Computed values

Compound & System & Method & Remark & Result \\
\hline
amorphous InGaZnO4 of low density (5.53 g/cm³) & In atom (bonded to 6 O; 3.24 Å from the defect) at interstitial H (charge -1; as a hydroxyl; nearest metals Zn at 2.4 Å, Zn at 2.5 Å, Zn at 2.7 Å, In at 3.2 Å and Ga at 3.3 Å) & LAK on r2SCAN geometries & such values missed their lab check, which had only other elements; a learned potential made the glass; it may ionize in a larger cell; metals trap two of the electrons, and in HSE06 such forms are almost never as stable as charge +1; includes a lasting rearrangement of the glass & quadrupole coupling C_Q of ¹¹⁵In -144 MHz \\
amorphous indium-zinc oxide (5:1 In:Zn) & In atom (bonded to 6 O at 2.09 to 2.27 Å), defect-free, quenched sample 2 & r²SCAN & such values missed their lab check, which had only other elements; a learned potential made the glass & quadrupole coupling C_Q of ¹¹⁵In -152 MHz; field-gradient asymmetry η 0.65 \\
amorphous 3:1:1 indium-gallium-zinc oxide & In atom (bonded to 5 O; 3.46 Å from the defect) at an O vacancy (charge +2; the missing O was bonded to 2 In and 1 Zn; nearest metals In at 2.6 Å, In at 2.6 Å, Zn at 2.9 Å, Ga at 3.1 Å and In at 3.5 Å) & r²SCAN & such values missed their lab check, which had only other elements; a learned potential made the glass; includes a lasting rearrangement of the glass & quadrupole coupling C_Q of ¹¹⁵In 214 MHz; field-gradient asymmetry η 0.76 \\
In2O3 in the amorphous phase & In atom (bonded to 5 O; 3.99 Å from the defect) (the lower in coupling of 2 such) at an O vacancy (charge 0; the missing O was bonded to 4 In; nearest metals In at 2.0 Å, In at 2.0 Å, In at 2.4 Å, In at 2.7 Å and In at 4.0 Å) & LAK on r2SCAN geometries & such values missed their lab check, which had only other elements; a learned potential made the glass; it may ionize in a larger cell & quadrupole coupling C_Q of ¹¹⁵In -178 MHz \\
amorphous 3:1:2 indium-gallium-zinc oxide & In atom (bonded to 6 O; 3.80 Å from the defect) at an O vacancy holding two H (charge +2; as one H on metal and a hydroxyl; the missing O was bonded to 2 In, 1 Ga and 1 Zn; nearest metals In at 2.0 Å, In at 2.2 Å, Ga at 2.2 Å, Zn at 2.9 Å and Ga at 3.4 Å) & HSE06 on r2SCAN geometries & such values missed their lab check, which had only other elements; a learned potential made the glass; the sign means little, as η is near 1 & quadrupole coupling C_Q of ¹¹⁵In 400 MHz \\
amorphous 5:1:3 indium-gallium-zinc oxide & In atom (neighbours O at 2.15, 2.15, 2.17, 2.21, 2.22 and 2.44 Å; nearest metal In at 3.24 Å; 2.68 Å from the defect) at interstitial H (charge +1; as a hydroxyl; nearest metals Zn at 2.3 Å, In at 2.6 Å, In at 2.7 Å, In at 2.7 Å and Zn at 3.0 Å) & LAK on r2SCAN geometries & such values missed their lab check, which had only other elements; a learned potential made the glass & quadrupole coupling C_Q of ¹¹⁵In 78 MHz; field-gradient asymmetry η 0.31 \\
amorphous In-Ga-Zn oxide (In:Ga:Zn = 10:1:1) & In atom (bonded to 6 O; 3.71 Å from the defect) at an O vacancy (charge +2; the missing O was bonded to 3 In; nearest metals In at 2.1 Å, In at 2.3 Å, In at 2.5 Å, In at 2.9 Å and In at 3.4 Å) & r²SCAN & such values missed their lab check, which had only other elements; a learned potential made the glass & quadrupole coupling C_Q of ¹¹⁵In 136 MHz; field-gradient asymmetry η 0.50 \\
amorphous In-Ga-Zn oxide (In:Ga:Zn = 2:2:1) & In atom (bonded to 5 O at 2.05 to 2.25 Å), defect-free, quenched sample 6 & r²SCAN & such values missed their lab check, which had only other elements; a learned potential made the glass & quadrupole coupling C_Q of ¹¹⁵In 401 MHz; field-gradient asymmetry η 0.77 \\
amorphous indium-gallium oxide (3:1 In:Ga) & In atom (bonded to 5 O at 2.09 to 2.24 Å), defect-free, quenched sample 2 & r²SCAN & such values missed their lab check, which had only other elements; a learned potential made the glass & quadrupole coupling C_Q of ¹¹⁵In 257 MHz; field-gradient asymmetry η 0.32 \\
amorphous In-Ga-Zn oxide (In:Ga:Zn = 2:1:1) & In atom (bonded to 5 O; 2.75 Å from the defect) at an O vacancy (charge 0; the missing O was bonded to 3 In and 1 Ga; nearest metals In at 1.5 Å, In at 1.9 Å, Ga at 2.4 Å, In at 2.8 Å and Zn at 3.2 Å) & LAK on r2SCAN geometries & such values missed their lab check, which had only other elements; a learned potential made the glass; includes a lasting rearrangement of the glass & quadrupole coupling C_Q of ¹¹⁵In 151 MHz \\
amorphous indium-zinc oxide (1:3 In:Zn) & In atom (bonded to 6 O at 2.10 to 2.31 Å), defect-free, quenched sample 2 & HSE06 on r2SCAN geometries & such values missed their lab check, which had only other elements; a learned potential made the glass & quadrupole coupling C_Q of ¹¹⁵In 166 MHz \\
amorphous In-Ga oxide (In:Ga = 2:1) & In atom (bonded to 6 O at 2.13 to 2.55 Å), defect-free, quenched sample 1 & r²SCAN & such values missed their lab check, which had only other elements; a learned potential made the glass & quadrupole coupling C_Q of ¹¹⁵In 183 MHz; field-gradient asymmetry η 0.04 \\
amorphous indium-gallium oxide (1:1 In:Ga) & In atom (bonded to 5 O and 1 H; to 6 O without the defect; 2.09 Å from the defect) at an O vacancy holding one H (charge -1; as H on metal; the missing O was bonded to 1 In and 2 Ga; nearest metals In at 1.5 Å, Ga at 1.7 Å, Ga at 2.7 Å, Ga at 3.5 Å and In at 3.7 Å) & HSE06 on r2SCAN geometries & such values missed their lab check, which had only other elements; a learned potential made the glass; metals trap two of the electrons, and in HSE06 such forms are almost never as stable as charge +1 & quadrupole coupling C_Q of ¹¹⁵In 227 MHz \\
amorphous 3:2:1 indium-gallium-zinc oxide & In atom (bonded to 6 O at 2.13 to 2.25 Å), defect-free, quenched sample 1 & HSE06 on r2SCAN geometries & such values missed their lab check, which had only other elements; a learned potential made the glass & quadrupole coupling C_Q of ¹¹⁵In 98 MHz \\
amorphous indium-zinc oxide (1:5 In:Zn) & In atom (bonded to 5 O; 2.33 Å from the defect) at an O vacancy (charge 0; the missing O was bonded to 3 In; nearest metals In at 1.8 Å, In at 1.9 Å, In at 2.3 Å, Zn at 3.1 Å and Zn at 3.2 Å) & r²SCAN & such values missed their lab check, which had only other elements; a learned potential made the glass; the sign means little, as η is near 1 & quadrupole coupling C_Q of ¹¹⁵In 288 MHz; field-gradient asymmetry η 0.98 \\
amorphous 5:1:6 indium-gallium-zinc oxide & In atom (bonded to 4 O; 3.82 Å from the defect) at an O vacancy (charge 0; the missing O was bonded to 2 In and 1 Ga; nearest metals Ga at 1.5 Å, In at 1.8 Å, Zn at 3.2 Å, In at 3.3 Å and Zn at 3.4 Å) & r²SCAN & such values missed their lab check, which had only other elements; a learned potential made the glass; includes a lasting rearrangement of the glass & quadrupole coupling C_Q of ¹¹⁵In -214 MHz; field-gradient asymmetry η 0.76 \\